According to r²SCAN+rVV10, the (4 0 -1) surface plane of SbAsTe3 (space group #12) has a γ_surf of 0.30 J m⁻².